| crystal | space group | system | method | remark | result |
|---|---|---|---|---|---|
| non-crystalline In-Zn oxide of metal composition In:Zn = 1:1 | - | Zn atom (bonded to 4 O; 2.71 Å from the defect) at interstitial H (charge +1; as a hydroxyl; nearest metals Zn at 2.4 Å, In at 2.5 Å, Zn at 2.6 Å, In at 2.7 Å and Zn at 2.7 Å) | HSE06 on r²SCAN geometries | such values missed their lab check; a learned potential made the glass; includes a lasting rearrangement of the glass | zinc-67 quadrupolar coupling C_Q -18.3 MHz |
| Cu | Fm-3m | N migration by the interstitial mechanism, under 1 bar each of NH3 and H2, as if the solution stayed dilute and no compound formed | r²SCAN+rVV10 + harmonic transition-state theory on rescaled r²SCAN geometries and vibrations | the same calculation in r2SCAN missed its lab check on diffusivities | common logarithm of the permeability coefficient in atoms per metre per second at 100 °C -25.5; common logarithm of the permeability coefficient in atoms per metre per second at 400 °C -3.1; common logarithm of the permeability coefficient in atoms per metre per second at 800 °C 7.5 |
| Rh (rhodium) | Fm-3m, cubic | Ta-vacancy complex (TaRh–VRh), at the global minimum of its migration energy profile | r2SCAN | a rival form or path lies close; the same calculation in PBEsol missed its lab check | lowest principal value of the force dipole tensor (positive when it dilates the crystal) -4.3 eV; median of the three elastic dipole tensor eigenvalues (positive when the crystal tends to expand) -2.2 eV; maximum eigenvalue of the elastic dipole tensor Pij (positive = expansive) -1.9 eV |
| Si3N4 (silicon nitride) | P6_3/m, hexagonal | β-Si3N4-type phase, compressive loading in the [10-10] direction, remaining stresses relaxed to zero | RPBE | not checked against measurements | ideal strength in compression (first peak of true stress vs. strain) 28.5 GPa; engineering compression strain ε_peak corresponding to the peak stress 12 % |
| Si-terminated hexagonal MoSi2(10-11) with adsorbed CH2CCH | - | - | RPBE//rev-vdW-DF2 | the same calculation in rev-vdW-DF2 missed its lab check | E_f (vs. CH4(g), H2(g)) 3.78 eV |
| hydroxylated (-111) face of monoclinic-phase HfO2 with singly coordinated OH at 2.3 nm⁻² and bridging OH at 2.3 nm⁻² | - | band of the O-H stretch of hydrogen-bonded OH bonded to two Hf (one mode per cell) at the reacting site after the step OH* + EtSH → SEt* + H2O, cell covering 1.3 square nanometres | rev-vdW-DF2 | such values missed their lab check in r2SCAN+rVV10; the product may have lower forms | harmonic vibrational wavenumber ν̃ 3076 cm^-1 |
| Ge (germanium) | P6_3/mmc, hexagonal | glide on (0001) with slip vector 1/3[2-1-10], on the shuffle plane | PBEsol on r²SCAN geometries | not checked against measurements | unstable SFE with out-of-plane relaxation only 1187 mJ/m² |
| unsupported 5-cation-layer ZrO2 (101) slab cleaved from the tetragonal P42/nmc phase | - | orientation given for a 3.6 × 3.6 × 5.2 Å bulk cell, each surface carrying 3 adsorbed NH3 per 45 Å² | one-shot HSE06 on r²SCAN+rVV10 orbitals and geometries | not checked against measurements; it may have no barrier to the lower form; only metastable | surface energy (mean of both faces, relative to the crystal and free NH3 at 0 K) 0.41 J m⁻²; energy measured from the monoclinic (P21/c) bulk and a reservoir of free NH3 at 0 K 214.3 meV per cation; adsorption energy per NH3 relative to the bare film (negative if favorable) -0.705 eV |
| one W atom on free-standing monolayer 1H-WS2 with a vacancy of one W and all its six S neighbours | - | where it lands, in a periodic sheet of 74 atoms | HSE06+rVV10 on r²SCAN+rVV10 geometries | - | absolute HOMO level on the vacuum scale, atom side -5.89 eV; lowest unoccupied molecular orbital (LUMO) energy with respect to the vacuum on the atom's side of the sheet -5.22 eV |
| gas-phase oxidative addition of NH3 to Ru(dmbd)(CO)2 to give RuH(dmbd)(NH2)(CO)2 | - | dmbd: 2,3-dimethylbutadiene | ωB97X-V | a species has a lower, rearranged form | d(N–H) of the broken bond in the product 3.06 Å; N-H Mayer BO (cleaved bond, product) 0.02; interatomic distance R(Ru-N) of the newly created bond in the product 1.95 Å; Mayer bond order (MBO) of the newly formed Ru–N bond in the product 0.88; interatomic distance R(Ru-H) of the newly created bond in the product 1.57 Å; Mayer bond order (MBO) of the newly formed Ru–H bond in the product 0.90 |
| gas-phase insertion Pt(MeCp)(CH3)3 + SiH2 → Pt(SiH2CH3)(MeCp)(CH3)2 | - | - | PW6B95-D3(BJ)//ωB97X-D3(BJ) | the same calculation in ωB97M-V missed its lab check on activation energies; a lower saddle may exist | activation enthalpy ΔH‡ at 298 K for the singlet pathway from isolated reactants -13.5 kJ/mol |
| a 4-atom Pd cluster on hydroxylated α-Al2O3(0001), with 15.3 bridging OH per nm² | - | lowest form found, unreacted with the surface | r²SCAN+rVV10 | this method missed its lab check; a much lower form may have been missed | binding energy per atom relative to isolated adatoms (positive = bound) 1.07 eV; detachment energy of one atom to an isolated adatom 2.30 eV; cohesive energy per atom of the adsorbed cluster, including its bonding to the surface, vs. free atoms (positive = bound) 2.45 eV; energy required to break up into separate 2- and 2-atom clusters on the surface 3.63 eV |
| Pca2₁ Hf0.5Zr0.5O2 with 6.25% Gd on cation sites, compensated by vacancies on 1.56% of O sites | - | (111)-oriented film at -1% biaxial strain, single Hf15Zr15Gd2O63 special quasirandom structure, lowest unconstrained polarization-switching path found for 32 formula units | LDA | not checked against measurements | barrier height for polarization switching 35.8 meV per formula unit |
| dissociative electron ionisation of an isolated NiHI molecule giving neutral NiH, I⁺ and 2 outgoing electrons | - | - | ωB97M-V//ωB97X-D3(BJ) | not checked against measurements; includes a large, rough spin-orbit shift | 0 K thermochemical threshold energy 12.43 eV |
| reaction Ru(Me-amd)2* → Ru(CH3NC(CH2)NCH3)(Me-amd)* + H* on Ru(10-11) | - | Me-amd: N,N'-dimethylacetamidinate | rev-vdW-DF2 | - | carbon-hydrogen distance in the activated complex (bond being broken) 1.42 Å; TS imaginary mode frequency with a frozen slab (absolute value) 693 cm^-1; net atomic Bader charges summed over the adsorbate in the transition state -0.77 e; ZPE correction to Ea,fwd -0.13 eV |
| Si-N bond-breaking step in wet etching of hydrogen-rich nitride or polysilazane by aqueous OH⁻ (cluster model SiH(NH2)2-NHSiH3) | - | associative pathway, 3 additional explicit waters, etchant concentration 1 mol/L | LC-ωPBE-D3(BJ)/SMD//B3LYP-D4 | this method missed its lab check | Gibbs energy change ΔG for forming the prereaction complex from the separated reactants at 25 °C 32.3 kJ/mol; ΔG of TS1 for Si-O bond formation at 25 °C with respect to the separate reactants 60.1 kJ/mol; relative Gibbs energy of intermediate 1 (adduct, 25 °C, separated reactants = 0) 22.1 kJ/mol; Gibbs free energy change from the isolated reactants to the second transition state (hydrogen transfer) at 25 °C 59.4 kJ/mol; Gibbs free energy change from the separated reactants to the second intermediate, an adduct, at 25 °C 44.0 kJ/mol; Gibbs free energy of TS3 (Si-N bond cleavage) relative to the separated reactants at 25 °C 54.2 kJ/mol |